DFT results

[DFT (r2SCAN)] ZnB4O7 (space group Cmcm): magnetic moment = 0.00 μ_B/atom
[DFT (r2SCAN)] orthorhombic O1 Ti3(011) (space group Pmma): surface energy per unit area = 2.26 J/m²
[DFT (r2SCAN)] Tb2CdTe4 (space group Fd-3m), (210) surface: surface energy per unit area = 0.52 J/m²
[r2SCAN+rVV10] monoclinic Hf2 Mg3 Sc6 Te16 (space group C2/m): ΔHf = -1.24 eV per atom
[r2SCAN+rVV10 with independent particles and G0W0's gap, where absorption reaches 1 per μm] monoclinic Al2 Ge5 O13 (space group C2/c), gap: G0W0, wavelength: 589, thickness: 500: absorption onset (α = 1 μm⁻¹) = 5.82 eV
[DFT (r2SCAN)] YTh2 (space group P6/mmm): bulk elastic modulus = 56 GPa
[DFT (r2SCAN)] monoclinic Ba2 F7 Tl1 (space group P21/c): cell volume per atom = 16.5 Å³ per atom
[the study of doping limits (r2SCAN+rVV10, against HSE06's band edges)] monoclinic O7 Sr5 Tl4 (space group P21/m): p-type pinning energy relative to the VBM = 0.66 eV, n-type doping limit (E_CBM − EF) = 0.74 eV, lower of the n-type and p-type doping limits = 0.66 eV